First-principles data

compound & symmetry & system & method & remark & result \\
\hline
rhodium silicide & Pnma & vanadium interstitial & PBEsol on r2SCAN geometries & not checked against measurements & V defect formation energy (reference: elemental bulk V) 3.35 eV \\
Ta2AlC & P63/mmc & germanium incorporated on the tantalum sublattice & optB86b-vdW on r2SCAN geometries & not checked against measurements & Ge impurity formation energy, referenced to bulk Ge and bulk Ta 3.97 eV \\
Ta5N6 & P63/mcm & iridium incorporated on the tantalum sublattice, most favorable crystallographically distinct site & r²SCAN & not checked against measurements; the ideal crystal is unstable in this method & Ir impurity formation energy, referenced to bulk Ir and bulk Ta 4.37 eV \\
NbC & Fm-3m & interstitial Sb & RPBE on r2SCAN geometries & not checked against measurements; the ideal crystal is unstable in this method; it pushes an atom of C off its site & Sb defect formation energy (reference: elemental bulk Sb) 11.03 eV \\
tungsten carbide & P-6m2 & cadmium interstitial & PBEsol on r2SCAN geometries & not checked against measurements; it pushes an atom of C off its site & Cd defect formation energy (reference: elemental bulk Cd) 14.11 eV \\
added Ag atom in a-Ir45Ta55 & - & relaxed from the largest voids, site-averaged & PBEsol on r2SCAN geometries & not checked against measurements; a learned potential made the glass & formation energy in the Ag-rich limit (bulk Ag reference) 0.98 eV \\
Ti3SiC2 & P63/mmc & Ir on Si's site & PBEsol on r2SCAN geometries & not checked against measurements & Ir impurity formation energy, referenced to bulk Ir and bulk Si 0.88 eV \\
amorphous GeS2 & - & one CO molecule, at one cell's lowest site, centred 2.98 Å from the nearest atom of the undisturbed glass, closest contact C to Ge 2.40 Å & rev-vdW-DF2 on r2SCAN+rVV10 geometries & not checked against measurements; a learned potential made the glass & solution energy E_sol (gas-phase reference, negative = bound) -0.26 eV \\
molybdenum monocarbide & P-6m2 & potassium incorporated on the molybdenum sublattice & PBEsol on r2SCAN geometries & not checked against measurements & K impurity formation energy, referenced to bulk K and bulk Mo 10.18 eV \\
iridium monosilicide & Pnma & rhodium incorporated on the iridium sublattice, chemical potentials bounded by the elemental phases or spontaneous vacancy formation, competing compounds not considered & RPBE on r2SCAN geometries & not checked against measurements & dissolution energy of Rh from bulk Rh (Ir-rich) -0.30 eV; dissolution energy of Rh from bulk Rh (Si-rich) -1.63 eV \\
an extra Ge atom in amorphous Si4O5N2 & - & charge +1, Fermi level at mid-gap, mean over cells' lowest sites & HSE06 on r2SCAN geometries & not checked against measurements; a learned potential made the glass; charge or spin leaves the guest in some cells & solution energy relative to an isolated Ge atom -1.74 eV \\
V2AlC & P63/mmc & interstitial Zn & PBEsol on r2SCAN geometries & not checked against measurements & Zn defect formation energy (reference: elemental bulk Zn) 2.76 eV \\